Zr<sub>2</sub>Pt<sub>2</sub>SSe<sub>7</sub> in #156 (same cell size and shape as Ti<sub>2</sub>Pt<sub>2</sub>SSe<sub>7</sub>) was studied in PBE+D3(BJ), where its mean distance to the nearest neighbour equals 2.554 Å and its mean distance from the Zr site to its 6 nearest neighbours equals 2.633 Å.
ordered GaP<sub>0.6</sub>As<sub>0.4</sub> in #160 (-0.5% [0001] uniaxial strain) was studied in GFN1-xTB (tight binding), where its volume equals 23.0 Å³ per atom.
Within r²SCAN, Hf<sub>3</sub>TiCN<sub>3</sub> in #99 ((110)-plane biaxial strain: +2%) is found to have a density of states within about 0.2 eV of the Fermi level of 0.306 states/eV per atom and a mean in-plane stress, positive in tension of 10.76 GPa.
Within PBEsol, PdNiAuZn in #93 is found to have a volume of 13.7 Å³ per atom.